Computed values

r2SCAN+rVV10 predicts that the band of the rock of CH3 bonded to C (mixed with the C-C stretch of CH3 bonded to C; N-C stretch of CH3 bonded to N; the 3rd highest in wavenumber of 4 such; one mode per cell) at the reacting site after the step Si-H* + Hf(NEtMe)4 → Si-Hf(NEtMe)3* + HNEtMe on Si(100)-(2×1)-H phase with all dimers doubly occupied as H–Si–Si–H (computational cell 1.2 nm² in area) (remark: not checked against measurements; this method's intensities are noisy on Si and Ge, and weak ones by twofold or more; the product may have lower forms) has an IIR per cell (E ⊥ surface) of 0.5 km/mol.